Computed values

Compound  Symmetry  Functional  Film's extinction coefficient k at 365 nm  Film's refractive index n at 365 nm
V₄O₅(PO₄)₂  #1  r2SCAN+U with the gap of HSE06, with independent particles  0.39  2.41
CaAu4Cd2  I4/mmm  r2SCAN, with independent particles  2.23  1.33
Sc₄GeS₂  #63  r2SCAN, with independent particles  2.05  2.21
ordered Hf₀.₈Zr₀.₂C  #87  r2SCAN, with independent particles  1.76  2.59
GaIrO4  I41md  r2SCAN, with independent particles  0.67  1.95
NbNi2Te3  P21/m  r2SCAN+rVV10, with independent particles  2.08  2.42
Nd3Pd6Sb5  Pmmn  r2SCAN, with independent particles  2.23  2.36
TiCrAs₂  #164  r2SCAN, with independent particles  2.25  2.82
ZnAlSbTe  R3m  r2SCAN with the gap of HSE06, with independent particles  1.39  4.16
Ni₅B₂  #15  r2SCAN, with independent particles  2.26  2.32
Ti₃ZnO  #63  r2SCAN, with independent particles  2.59  2.16
ScPt₂  #141  r2SCAN, with independent particles  2.93  2.87
ScAgSn  Ima2  r2SCAN, with independent particles  2.60  2.46
Y₄RuIn₃  #123  r2SCAN, with independent particles  2.69  2.19
PdSiS₃  #12  r2SCAN with the gap of HSE06, with independent particles  0.53  3.21
Th₃Ni₃Sn₄  #220  r2SCAN, with independent particles  2.54  2.75
2H-tantalum disulfide  #194  r2SCAN, with independent particles  1.03  3.44
TlY₅Se₄  #87  r2SCAN, with independent particles  1.45  1.81
pyrochlore Lu₂V₂O₇  #227  r2SCAN+U with the gap of HSE06, with independent particles  0.18  2.49
MgFeCo  #74  r2SCAN, with independent particles  2.63  1.54
Er₃TlS  #62  r2SCAN, with independent particles  1.61  2.17
ScNiAl₂  #63  r2SCAN, with independent particles  2.30  2.40
Pr₂NiSn₆  #65  r2SCAN, with independent particles  3.03  2.55
Mg₃NiO₄  #221  r2SCAN+U with the gap of HSE06, with independent particles  0.00  1.91
Ag2V2O7  C2/c  r2SCAN+U with the gap of HSE06, with independent particles  0.32  2.10
Zr₂Se₂S  #166  r2SCAN+rVV10, with independent particles  1.77  3.02
CrTiO₄(SO₄)  #1  r2SCAN+U with the gap of HSE06, with independent particles  0.18  2.52
InV₃O₉  #15  r2SCAN+U with the gap of HSE06, with independent particles  0.00  2.17
Sc₄SiTe₃  #221  r2SCAN+rVV10, with independent particles  1.61  2.60
hexagonal iron germanide  -  r2SCAN, with independent particles  2.27  2.75
Ca₃Al  #176  r2SCAN, with independent particles  1.90  1.08
LaCdGa  #194  r2SCAN, with independent particles  2.07  2.55